{"compound": "Ba₂PdPtS₁₂", "space_group": "P1̄", "method": "HSE06 hybrid DFT", "average nearest-neighbor distance around Pd (CN = 4) [Å]": 2.359}
{"compound": "K₂Na₂CuPdS₄", "space_group": "Cm", "method": "r2SCAN meta-GGA", "average nearest-neighbor distance around Pd (CN = 4) [Å]": 2.367, "average nearest-neighbor distance around Cu (CN = 4) [Å]": 2.348}